amorphous HfO2 with 6.7 OH per nm², reaction C3H9OSi* + H2 → C3H10OSi + H* at a full inhibitor layer of (dimethylamino)trimethylsilane (bound by SiMe3(NMe2) + H* → SiC3H9* + C2H7N; 2.5 per nm²), 1.19 nm² cell by rev-vdW-DF2//r²SCAN+rVV10 (remark: r2SCAN+rVV10 missed its lab check on layers' densities and losses; one patch of a glass that a learned potential made) → ETS − EIS, with the adsorbed state as initial state (IS) 1.66 eV, transition-state energy relative to the separated reactants 1.53 eV, reaction energy from the separated reactants to the adsorbed products 1.52 eV, reaction energy to the fully separated products, referenced to the separated reactants 1.93 eV, energy cost of desorbing the volatile by-product 0.42 eV